Calculated properties

Calculations on the (013) surface plane of ErOsIr (No. 74) with DFT-r2SCAN yield a surface formation energy of 2.4 J/m².

With DFT-r2SCAN, we obtain for the (11-20) surface plane of Hf6RuSb2 (No. 189) a surface formation energy of 1.6 J/m².

With DFT-r2SCAN, we obtain for the (30-31) surface of ErIr3B2 (P6/mmm) a surface formation energy of 2.1 J/m².

With DFT-r2SCAN, we obtain for the (11-20) surface plane of CsK2YNb2O8 (No. 156) a surface formation energy of 0.5 J/m².

Calculations on the (10-10) surface plane of Hf6IrSb2 (No. 189) with DFT-r2SCAN yield a surface formation energy of 1.6 J/m².

Calculations on the (30-31) surface of Ta3Re3Co2B (P-62m) with DFT-r2SCAN yield a surface formation energy of 3.2 J/m².

With DFT-r2SCAN, we obtain for the (01-12) surface plane of Rh3InSn (No. 166) a surface formation energy of 1.2 J/m².

Calculations on the (011) surface plane of TaW4 (No. 12) with DFT-r2SCAN yield a surface formation energy of 3.7 J/m².

Calculations on the (103) surface plane of Er2MgIr3 (No. 123) with DFT-r2SCAN yield a surface formation energy of 1.8 J/m².

With DFT-r2SCAN, we obtain for the (001) surface plane of CoNi3 (No. 51) a surface formation energy of 2.3 J/m².

Calculations on the (110) surface of Zr3P (I-4) with DFT-r2SCAN yield a surface formation energy of 1.8 J/m².

With DFT-r2SCAN, we obtain for the (01-11) surface plane of CsK2LuNb2O8 (No. 147) a surface formation energy of 0.5 J/m².

Calculations on the (301) surface of Hf3P (I-4) with DFT-r2SCAN yield a surface formation energy of 2.1 J/m².

Calculations on the (001) surface plane of CoNi (No. 51) with DFT-r2SCAN yield a surface formation energy of 2.4 J/m².

With DFT-r2SCAN, we obtain for the (100) surface plane of Zr6Al2O (No. 225) a surface formation energy of 1.7 J/m².

With DFT-r2SCAN, we obtain for the (21-30) surface plane of Hf6CoGeSb (No. 174) (ISPIN = 1) a surface formation energy of 1.9 J/m².